DFT results

| compound | symmetry | case | theory | remark | conduction-band effective mass [m0] |
|---|---|---|---|---|---|
| B6 C3 S1 Se2 | - | isolated sheet | DFT-LDA | - | 0.47 |
| Cd3 S2 Te2 Zn1 | Cmm2 | - | PBE+D4 | - | 0.08 |
| scandium tantalum niobium oxide Sc2TaNbO8 | C2 | - | r2SCAN meta-GGA | - | 2.35 |
| 3R-MoS2 | - | isolated sheet, 3 monolayers | LDA (VWN) | - | 0.72 |
| Ge2 O12 Si1 Sn3 | P2 | - | DFT (PBE) | - | 0.44 |
| lead fluoride PbF4 | I4/mmm | isolated sheet, layer count 1 | PBE+D3(BJ) | - | 1.04 |
| Al2 B2 N1 P3 | P-6m2 | - | DFT-LDA | - | 0.26 |
| As1 Ga6 P5 | C2 | - | GLLB-SC | doubtful | 0.12 |
| Cl2 Hf1 P2 Zr1 | Pm | isolated sheet, layer count 1 | DFT (PBE) | doubtful | 3.99 |
| SnGeS4 | P2/m | - | DFT-LDA | - | 0.49 |
| ThSe2S | Pm | - | rVV10 | - | 0.40 |
| KNa2Cl3 | Immm | - | PBE+D3 | - | 0.42 |
| Pt1 S3 Se3 Sn2 | Cm | - | r2SCAN+rVV10 | - | 0.75 |
| cesium lanthanum lutetium sulfide Cs3La2LuS6 | C2/m | - | DFT (PBEsol) | doubtful | 0.53 |
| La2 O8 Sb1 Ta1 | Cm | - | DFT (PBE) | - | 1.41 |
| WMoO6 | Pm | - | DFT (PBE) | doubtful | 0.75 |
| Ge1 S3 Sb1 Sc1 Se2 Sn1 | P3m1 | - | rVV10 | - | 0.62 |
| gallium aluminum phosphide GaAlP2 | P3m1 | - | DFT (PBEsol) | - | 0.27 |
| Mg3CdZn2O6 | Cm | - | DFT (PBEsol) | - | 0.24 |
| Li3N | P6/mmm | - | WC | - | 0.31 |
| In3GaSe4 | Pm | - | PBE+D3(BJ) | - | 0.07 |
| Pb3 S1 Se4 Sn2 | R3m | - | r2SCAN meta-GGA | doubtful: the gap is so narrow that the bands may be inverted | 0.12 |
| barium strontium zirconium oxide BaSrZr2O6 | R3m | - | DFT (PBEsol) | - | 0.58 |
| Ge1 I8 Sn3 | R-3m | - | rVV10 | - | 0.30 |